{"formula": "LaPt4Al2", "sg": "No. 139", "xc": "PBEsol", "electronic density of states near the Fermi level (within about 0.2 eV) [states/eV per atom]": 0.396}